TiFe2Co3 in Cmmm, #65 by r²SCAN + SOC => orbital moment μL of Ti for b-axis magnetisation -0.017 Bohr magnetons, orbital magnetic moment of titanium with spins along the a axis -0.016 Bohr magnetons
LaSiP3 in P2_1/c, #14 by HSE06 + SOC => Seebeck coefficient at zero doping and 600 K with 1/τ(E) ∝ DOS(E) -971 uV/K